disordered RuO2 layer on Ru(0001), with 3.8 OH per nm² (a model of ruthenium's native oxide) versus amorphous SiO2 with 4.1 OH per nm², initial uptake of tricarbonyl(trimethylenemethane)ruthenium after the inhibitor butanethiol (100 Pa; a full layer wherever it stays), precursor at 10 Pa / transition-state theory on rev-vdW-DF2//r2SCAN+rVV10 (no better than guessing on published processes) (remark: this method missed its lab check on sticking probabilities; first steps on ideal surfaces, not a film's selectivity; one patch of a glass that a learned potential made; the reference surface relaxed to a lower form; the slab has a lower form; this approach missed its lab check on selectivity; uptake on oxidised Ru may be too low) / base-10 logarithm of the oxidized-Ru-to-SiO2 uptake rate ratio at 150 °C -14.0